Computed values

Within hybrid DFT (HSE06), a defect pair of substitutional C on the B site and substitutional Mg on the B site (C(B)–Mg(B)) in h-BN (C1-symmetric configuration, charge +1, at the experimental lattice) is found to have a defect bond length d_C-N (shortest) of 1.304 Å.